Computed values

compound & symmetry & method & remark & energy of mixing ΔE_mix (reference states: Zn2InPN4 and Cd2InPN4, both in space group Pmn21) [meV/atom] \\
\hline
ZnCdInPN4 & #7 & HSE06 & doubtful: it includes the strain energy of another functional's geometry & 8.762 \\